Calculated properties

AMSET without the carriers' screening of phonons (r2SCAN's bands fitted to HSE06's, with spin-orbit coupling) predicts that Cu2ZnSiSe2S2 [#5] has a fraction of electron scattering due to polar phonons in the pure crystal at 600 K of 94 %, an AMSET peak σS² along the most favourable axis divided by σS² along the least favourable axis at equal n-type doping and 600 K of 1.2, a (S²σ)_max along the best-performing axis (n-type, T = 600 K, AMSET) of 6.1 μW/(cm K²), an electrical conductivity at an electron concentration of 10¹⁹ cm⁻³ and 600 K (AMSET) of 149 S/cm and an AMSET-calculated mobility at 600 K for an electron concentration of 10¹⁹ cm⁻³ of 93 cm² V⁻¹ s⁻¹.
DFT-LDA predicts that the mercury tungsten sulfide HgWS2 [#187] (compare: mixture) has a V_0 (LDA) of 18.72 Å3/atom and a formation energy in the local density approximation of -0.687 eV per atom.